1. HgZn₃SeTe₃ (Amm2): PET-OMat-S (machine-learned potential) V/N 30 Å³/atom
2. CoNiInSb (Pmma): rMS-RPBEl computed electronic band gap 0.0 eV